First-principles data

According to PET-OMat-S (machine-learned potential), InAgSeTe (R3m) has a lowest optical phonon at the zone centre (negative if imaginary) of 29.64 cm⁻¹.
At the SevenNet-l3i5 (machine-learned potential) level, SnCuAsSb (R3m) (remark: without LO-TO splitting) shows a highest zone-center phonon frequency of 211 cm-1.
At the DFT (PBEsol) level, Bi6Ca4O13 (Amm2) (under 5 GPa pressure) (remark: without LO-TO splitting) shows a highest zone-center phonon frequency of 659 cm-1.
According to DFT (r2SCAN), Ga9NAs8 (P31m) has a volume of 21.2 Å³/atom.
According to PET-OMat-S (machine-learned potential), Zn2La3Si (Cmmm) has a volume of 26.3 Å³/atom.
According to PET-OMat-S (machine-learned potential), AlSnY2C (P4/mmm) (remark: without LO-TO splitting) has a highest zone-center phonon frequency of 648 cm-1.
At the B3PW91 level, CdI2-type HfS2 (+1% isotropic strain within the (0001) plane) shows a computed smallest direct gap of 3.159 eV.
At the LAK level, Zn4PbSeTe4 (R3m) shows a computed smallest direct gap of 1.169 eV.
According to DFT (PBEsol), CuGePTe (R3m) (remark: without LO-TO splitting) has a highest zone-center phonon frequency of 350 cm-1.
At the LDA (VWN) level, Pd2CoFeP2 (P-4m2) shows a density of states within about 0.4 eV of the Fermi level of 0.579 states/eV per atom.
According to HISS, Al4P3N (Pm-3m) has a volume of 14.0 Å³/atom.
At the MS2 level, Ga2InPAs2 (Cm) (remark: doubtful: it includes the strain energy of another functional's geometry) shows a formation energy of -0.31 eV/atom.
At the r2SCAN+D4 level, ordered Ga0.6Al0.4P0.8As0.2 (R3m) shows a volume of 20.6 Å³/atom.
According to DFT (r2SCAN), IrTi2Ge5 (C222) has a density of 8.695 g/cm³, a mean distance to the nearest neighbour of 2.585 Å, a lattice constant a of 5.067 Å, a lattice constant b of 8.496 Å, a lattice constant c of 5.776 Å and a mean distance from the Ge site to its 12 nearest neighbours of 2.827 Å.
At the BEEF-vdW level, CaLiYIn (F-43m) shows a formation energy of -0.26 eV/atom.
According to MN12-L, TiZn6O8 (Fm-3m) has a computed band gap of 1.77 eV.
According to DFT (r2SCAN), α-Mg2C3 (applied [001]–[010] shear of +4.5%) (remark: without LO-TO splitting) has a highest zone-center phonon frequency of 1753 cm-1.
According to PET-OMat-S (machine-learned potential), Zn3TeS2 (I212121) has a bulk modulus of 63 GPa.
According to LDA (VWN)+SOC, ZnY3Mg2 (P-3m1) has a density of states within about 0.2 eV of the Fermi level of 1.222 states/eV per atom.
At the DFT (PBEsol) level, Ga5Y3O4 (C2) shows a volume of 17.3 Å³/atom.
At the MACE-MPA-0 (machine-learned potential) level, SrMgAuAg (R3m) (remark: without LO-TO splitting) shows a highest zone-center phonon frequency of 230 cm-1.
At the DFT (PBEsol) level, ordered In0.5Ga2.5Te2 (Cm) shows a longitudinal speed of sound in a polycrystal of 3.426 km/s, a transverse speed of sound in a polycrystal of 1.966 km/s and an elastic Debye temperature of 222.7 K.
According to PBEsol+SOC, IrCo5 (C2/m) has a net magnetic moment of 1.33 μB/atom.
According to PET-OMat-S (machine-learned potential), Ta3W2Mo (P2/m) has a formation energy of -0.06 eV/atom.